First-principles data

compound & symmetry & method & remark & result \\
\hline
La$_{3}$NiPt$_{2}$Zn$_{3}$ & P$\bar{6}$2m & r2SCAN & metallic, and in good metals electrons carry most of the heat & B/G ratio 3.29; longitudinal sound velocity v$_{L}$ 3.57 km s⁻¹; transverse speed of sound 1.66 km s⁻¹; mean sound velocity v$_{m}$ 1.87 km s⁻¹; θ$_{D}$ 201 K; κ$_{ph}$,min 0.50 W/mK \\
Fe$_{2}$Hf$_{4}$Sn$_{5}$ & P2/m & r2SCAN & - & shortest Hf–Fe bond length 2.65 Å; shortest Fe–Sn bond length 2.66 Å; closest Sn–Sn contact distance 3.02 Å \\
Au$_{5}$Rh & Cm & r2SCAN & - & N(E$_{F}$) 0.44 per eV per atom \\
Y2MnNi4Ge3 & P-4m2 & r2SCAN & - & cell volume per atom 15.8 Å³ per atom \\